Simulation summary

Formula & Space group & Functional & R at λ = 450 nm [%] & R at λ = 550 nm [%] & R at λ = 633 nm [%] & R at λ = 650 nm [%] \\
\hline
AlSb₂O₆ & P321 & r2SCAN & 11 & 12 & 7 & 7 \\
Ga₂MgLa₃ & P4/mmm & r2SCAN & 58 & 61 & 59 & 59 \\
Ga₂IrHf₆ & P6̄2m & r2SCAN & 49 & 49 & 50 & 51 \\
AlSrSi & I4₁md & r2SCAN & 38 & 37 & 38 & 39 \\
AgSe & Cmcm & r2SCAN+rVV10 & 25 & 22 & 20 & 21 \\
AlGaHf₄C₂ & P6̄m2 & r2SCAN & 42 & 46 & 50 & 51 \\
Ca3La3Pt4 & Amm2 & r2SCAN & 39 & 42 & 52 & 55 \\
Hf₂CBi₂ & R3̄m & r2SCAN+rVV10 & 54 & 55 & 59 & 60 \\
NiPtAl2 & P4/mmm & r2SCAN & 45 & 52 & 46 & 43 \\
CoCrTi₂ & P4/mmm & r2SCAN & 53 & 53 & 54 & 54 \\
AuIr₂CoLa₆ & R3 & r2SCAN & 46 & 49 & 53 & 54 \\
DyIrGe2 & Immm & r2SCAN & 44 & 43 & 42 & 41 \\
Zn₃Ir₂MgSi₂ & P3m1 & r2SCAN & 41 & 44 & 44 & 44 \\
Mg2Ag7ZnSb2 & Cmmm & r2SCAN & 52 & 57 & 62 & 63 \\
SnCoTh & P6̄2m & r2SCAN & 56 & 53 & 55 & 55 \\
AlCr₂ & I4/mmm & r2SCAN & 53 & 51 & 50 & 51 \\
ZnPtNi₂Sc₄ & R3̄m & r2SCAN & 38 & 38 & 44 & 46 \\
AlAg₆ & R3̄ & r2SCAN & 57 & 85 & 91 & 91 \\
NiMnCaAs₂ & I4̄m2 & r2SCAN & 40 & 37 & 42 & 43 \\
Rh₂TaTi₃ & P4/mmm & r2SCAN & 49 & 50 & 53 & 54 \\
Ga₃ZnIr₄Sr₂ & P4̄m2 & r2SCAN & 55 & 57 & 56 & 57 \\
URbSeS & R3m & r2SCAN+rVV10 & 16 & 12 & 10 & 11 \\
Zn₂PtSrGe & Imm2 & r2SCAN & 48 & 51 & 58 & 60 \\
Bi₈S₃ & R3̄m & r2SCAN+rVV10 & 61 & 54 & 52 & 51 \\
Ca2LaInN & P4/mmm & r2SCAN+rVV10 & 39 & 37 & 35 & 35 \\
La₈Ge₃Te₄S & R3̄m & r2SCAN+rVV10 & 31 & 30 & 30 & 30 \\
InZnSc₂ & P4/mmm & r2SCAN & 49 & 52 & 57 & 57 \\
CaNiGeSi2 & I4mm & r2SCAN & 57 & 53 & 51 & 52 \\
Ag3Au2Sn & Fddd & r2SCAN & 66 & 70 & 73 & 74 \\
PtCoFe & P6₃/mmc & r2SCAN & 64 & 65 & 63 & 63 \\
Rb(O2)2 & Cmce & r2SCAN & 2 & 1 & 1 & 2 \\
Au₆Pd₅ & Cmmm & r2SCAN & 51 & 57 & 60 & 61 \\